DFT results

formula & space group & theory & calculated E$_{g}$^dir [eV] \\
\hline
trigonal ordered Sn$_{0.2}$Si$_{0.8}$C & #156 & DFT-PBEsol & 2.277 \\